CdPSb (space group C2) was studied in r2SCAN + spin-orbit coupling (remark: The undoped crystal's own electrons and holes change the coefficient by 10 μV/K or more up to 10¹⁸ per cm³ at 600 K and up to 10¹⁹ at 900 K, and the second set's often at heavier doping and lower temperature too. Those values hang on the gap, and on giving electrons and holes the same relaxation time. r2SCAN usually makes a gap too narrow. HSE06 gives these bands a gap of 0.69 eV), where its n<sub>i</sub> at 300 K equals 8.2e+14 per cm³, its n<sub>i</sub> at 600 K equals 2.8e+17 per cm³ and its n<sub>i</sub> at 900 K equals 2.9e+18 per cm³.

YAgMgTe3 (space group P21/m) was studied in HSE06 + spin-orbit coupling, where its n<sub>i</sub> at 600 K equals 6.3e+15 per cm³ and its n<sub>i</sub> at 900 K equals 2.4e+17 per cm³.